Simulation summary

crystal & system & theory & result \\
\hline
first transition state in the aqueous cleavage of the Si-C bond of SiH-CH2 at a corner of the cage Si4(CH2)6, whose other corners bear H (a cluster model of SiC) by OH⁻ & 3 further explicit waters, etchant at 1 mol/L, direct path with no adduct; at this point: Si-O forms and Si-C breaks & ωB97M-V/SMD//B3LYP-D4 & Si-C WBO (bond to leaving group) 0.18; IAO net charge q(Si) of the central atom 1.34 e; intrinsic atomic orbital (IAO) charge of the departing carbon -1.20 e; forming-bond Si–O Wiberg index 0.60 \\
intermediate in the aqueous cleavage of the Si-C bond of Si(OSiH3)2(OH)-CH3 (a cluster model of a low-k organosilicate) by OH⁻ with N(CH3)4⁺ & 3 further explicit waters, etchant at 1 mol/L, its parts already together, associative path; at this point: adduct & ωB97M-V/SMD//B3LYP-D4 & Si-C WBO (bond to leaving group) 0.77; IAO net charge q(Si) of the central atom 1.75 e; intrinsic atomic orbital (IAO) charge of the departing carbon -0.91 e \\